Computed values

Crystal	System	Functional	Remark	Minimum Si-W distance between adsorbate Si and surface W [Å]	Minimum Cl-W distance between adsorbate Cl and surface W [Å]	Minimum H-W distance between adsorbate H and surface W [Å]	Largest change in Si-H bond length on adsorption [Å]	Largest change in Si-Cl bond length on adsorption [Å]
SiH2Cl2 on the bare tungsten (110) surface	undissociated, 0.88 molecules/nm²	r²SCAN+rVV10	at best metastable, as a reacted form is lower in r2SCAN+rVV10	2.50	2.61	1.81	0.250	0.198